Calculated properties

With DFT (r2SCAN), we obtain for the (100) facet of TmNiB4 (Pbam) (top layer B, then TmNiB2, B, B and TmNiB) a surface energy γ of 3.0 J/m^2. Calculations on the (0001) surface of BaO (P63/mmc) (ending in BaO over BaO) with r2SCAN+rVV10 yield a surface energy γ of 0.4 J/m^2. Calculations on the (100) facet of ZrCuGeP (P4/nmm) (top layer ZrCuGeP, then ZrCuGeP) with DFT (r2SCAN) yield a surface energy γ of 1.7 J/m^2. With DFT (r2SCAN), we obtain for the (100) facet of VOs (Pm-3m) (top layer a half-occupied layer of V, then Os) a surface energy γ of 3.4 J/m^2.